DFT results

MnRh3Pt [P21/m] | DFT (r2SCAN) | density of states at the Fermi energy 1.10 per eV per atom
Sr5PtAu [P21/m] | DFT (r2SCAN) | density of states at the Fermi energy 0.72 per eV per atom
Hf3Ru4P4 [Immm] | DFT (r2SCAN) | density of states at the Fermi energy 0.41 per eV per atom
Mg2Pt9Ge [P4/mmm] | DFT (r2SCAN) | density of states at the Fermi energy 0.73 per eV per atom
Sc4MgRhIr2 [R-3m] | DFT (r2SCAN) | density of states at the Fermi energy 0.31 per eV per atom
Hf3Ti2Bi4 [C2/m] | DFT (r2SCAN) | density of states at the Fermi energy 0.61 per eV per atom
YWFe6Co5 [Imm2] | DFT (r2SCAN) | density of states at the Fermi energy 0.64 per eV per atom
Ba5Pt2Au5 [C2/m] | DFT (r2SCAN) | density of states at the Fermi energy 0.51 per eV per atom
Sc2Pt3Al9 [C2/c] | DFT (r2SCAN) | density of states at the Fermi energy 0.26 per eV per atom
Y2PdGe [Amm2] | DFT (r2SCAN) | density of states at the Fermi energy 0.40 per eV per atom
Sr2Cu4Ga3Sn [P-4m2] | DFT (r2SCAN) | density of states at the Fermi energy 0.42 per eV per atom
Fe15GaAl4 [P4/mmm] | DFT (r2SCAN) | density of states at the Fermi energy 0.39 per eV per atom
InSn4Bi [C2/m] | DFT (r2SCAN) | density of states at the Fermi energy 0.49 per eV per atom
Hf5RhSb2 [I4/mcm] | DFT (r2SCAN) | density of states at the Fermi energy 0.92 per eV per atom
LaPt6B2 [P6/mmm] | DFT (r2SCAN) | density of states at the Fermi energy 0.30 per eV per atom
Ta2Rh9Zn [P4/mmm] | DFT (r2SCAN) | density of states at the Fermi energy 0.68 per eV per atom
Ba3YBi2O9 [P-3m1] | DFT (r2SCAN) | density of states at the Fermi energy 0.13 per eV per atom
V5Mo3 [P4/mmm] | DFT (r2SCAN) | density of states at the Fermi energy 1.05 per eV per atom
Ti4Zn5Al2 [P2/m] | DFT (r2SCAN) | density of states at the Fermi energy 0.45 per eV per atom
Zr3Fe [C2/m] | DFT (r2SCAN) | density of states at the Fermi energy 0.96 per eV per atom
Ca7Sb3N2 [Cmmm] | DFT (r2SCAN) | density of states at the Fermi energy 0.35 per eV per atom
Cs2In7Bi [P-4m2] | DFT (r2SCAN) | density of states at the Fermi energy 0.40 per eV per atom
YScZn3 [C2/m] | DFT (r2SCAN) | density of states at the Fermi energy 0.39 per eV per atom
EuCoOSe [P63mc] | DFT (r2SCAN) | density of states at the Fermi energy 0.35 per eV per atom